r2SCAN with a full core hole gives the mean spectrum of 8 random O atoms in amorphous In-Zn mixed oxide with a molar In-to-Zn ratio of 5:1 (defect-free, melt-quenched sample 1, broadened by 1 eV, energy scale aligned to the experimental peak of ZnO) (remark: such values missed their lab check; a learned potential made the glass) an onset of the O K-edge absorption (where the cross-section reaches 0.25 Mb) of 531.42 eV, a centroid of the O K-edge absorption (over 528 to 548 eV) of 538.23 eV, a peak energy of the O K-edge absorption (1st of 2 peaks) of 533.1 eV and a peak energy of the O K-edge absorption (2nd of 2 peaks) of 537.3 eV.